With rev-vdW-DF2, we obtain for the reaction CH3CH(CH3)OH* → CH3CH(CH3)O* + H* on Ru(0001) precovered with 2.9 tmm per nm² (1.02 nm² cell, tmm: trimethylenemethane) (remark: this method missed its lab check on clean surfaces' barriers; it binds differently on the clean surface) a transition-state energy relative to that on the clean surface, both referenced to the gas phase of 0.81 eV. With RPBE//rev-vdW-DF2, we obtain for Si2Cl6* ⟶ SiCl2SiCl3* + Cl* on a 7.4 nm⁻² Cl-precovered, Si-terminated Mo3Si(110) surface (A = 1.35 nm²) (remark: the barrier may be too high, as the path starts above the reactants' lowest state; the layer rearranges into a higher form than its reference, and a lower one may exist; it binds differently on the clean surface; the clean surface's value is doubtful) a transition-state energy relative to that on the clean surface, both referenced to the gas phase of 2.95 eV. Calculations on the reaction Cu(Me-amd)* → Cu* + Me-amd* on Al-terminated θ-CuAl2(001) precovered with 2.2 Me-amd per nm² (1.83 nm² cell, Me-amd: N,N'-dimethylacetamidinate) with r2SCAN+rVV10//rev-vdW-DF2 (remark: the same calculation in rev-vdW-DF2 missed its lab check on clean surfaces' barriers; the layer has a lower arrangement that the search missed; the saddle has no imaginary mode on a rigid slab; the surface itself rearranges; the clean surface was searched harder than the layer; the clean surface's cell may differ in width) yield a transition-state energy relative to that on the clean surface, both referenced to the gas phase of -0.24 eV. With r2SCAN+rVV10//rev-vdW-DF2, we obtain for the reaction Ni(CH2CHCH2)(Cp)* → Ni(Cp)* + CH2CHCH2* on Al/Ni-terminated NiAl(110) precovered with 22.4 Ni per nm² (A = 0.94 nm²) (remark: the same calculation in rev-vdW-DF2 missed its lab check on clean surfaces' barriers; the surface itself rearranges; may include the slab's own magnetism; the layer rearranges into a higher form than its reference, and a lower one may exist; only an estimate, as no saddle converged; it binds differently on the clean surface; the clean surface's value is doubtful) a transition-state energy relative to that on the clean surface, both referenced to the gas phase of -3.67 eV. Calculations on the surface step SiH3CH3* → CH3* + SiH3* on Si-terminated tetragonal WSi2(112) with a preadsorbed O coverage of 12.9 nm⁻² (A = 1.24 nm²) with RPBE//rev-vdW-DF2 (remark: the surface itself rearranges; the layer rearranges into a higher form than its reference, and a lower one may exist; may include a further rebuilding of the surface; it binds differently on the clean surface) yield a transition-state energy relative to that on the clean surface, both referenced to the gas phase of 2.25 eV. Calculations on the reaction NiCp2* → Ni(Cp)* + (Cp)* on Ni/Si-terminated NiSi(111) precovered with 2.6 N(CH3)2 per nm² (A = 1.54 nm²) with RPBE//rev-vdW-DF2 (remark: only an estimate, as no saddle converged; the clean surface's value is doubtful) yield a transition-state energy relative to that on the clean surface, both referenced to the gas phase of 1.38 eV. With r2SCAN+rVV10//rev-vdW-DF2, we obtain for the reaction Rh(EtCp)(cod)* → Rh(cyclo[CH2CH2CHCHCH2CHCHCH])(EtCp)* + H* on Rh(211) precovered with 7.9 NH per nm² (1.78 nm² cell, cod: 1,5-cyclooctadiene) (remark: the same calculation in rev-vdW-DF2 missed its lab check on clean surfaces' barriers; the slab's lower magnetic state isn't used; it binds differently on the clean surface) a transition-state energy relative to that on the clean surface, both referenced to the gas phase of 3.06 eV. Calculations on the reaction SiH2Cl2* → SiHCl2* + H* on Si-terminated PtSi(011) (axes b < a < c) precovered with 5.1 F per nm² (1.58 nm² cell) with RPBE//rev-vdW-DF2 (remark: it binds differently on the clean surface) yield a transition-state energy relative to that on the clean surface, both referenced to the gas phase of 0.59 eV. With optB88-vdW//rev-vdW-DF2, we obtain for the Langmuir–Hinshelwood step CH3OH* + F* → CH3O* + HF* on the (321) surface of Mo precovered with 10.8 F per nm² (A = 1.11 nm²) (remark: the same calculation in rev-vdW-DF2 missed its lab check on clean surfaces' barriers; it binds differently on the clean surface) a transition-state energy relative to that on the clean surface, both referenced to the gas phase of 1.14 eV. With r2SCAN+rVV10//rev-vdW-DF2, we obtain for the reaction Ru(chd)(CO)3* → Ru(cyclo[CH2CHCHCHCHCH])(CO)3* + H* on Al-terminated RuAl(100) precovered with 1.9 CH3CH(CH2)CH3 per nm² (1.61 nm² cell, chd: 1,3-cyclohexadiene) (remark: the same calculation in rev-vdW-DF2 missed its lab check on clean surfaces' barriers; it binds differently on the clean surface) a transition-state energy relative to that on the clean surface, both referenced to the gas phase of 0.18 eV. Calculations on the reaction AlH(CH3)2* → AlH(CH3)* + CH3* on Al/Ir-terminated IrAl(110) precovered with 7.8 CH3 per nm² (A = 1.02 nm²) with rev-vdW-DF2 (remark: this method missed its lab check on clean surfaces' barriers; the saddle has no imaginary mode on a rigid slab; the surface itself rearranges; the layer rearranges into a higher form than its reference, and a lower one may exist; the clean surface was searched harder than the layer; it binds differently on the clean surface) yield a transition-state energy relative to that on the clean surface, both referenced to the gas phase of 3.65 eV. With optB88-vdW//rev-vdW-DF2, we obtain for Ir(acac)(CO)2* → Ir(CH3C(O)CC(CH3)O)(CO)2* + H* on Ir(211) with 2.2 preadsorbed Si atoms per nm² (1.82 nm² cell, acac: acetylacetonate) (remark: the same calculation in rev-vdW-DF2 missed its lab check on clean surfaces' barriers; it binds differently on the clean surface) a transition-state energy relative to that on the clean surface, both referenced to the gas phase of 0.56 eV.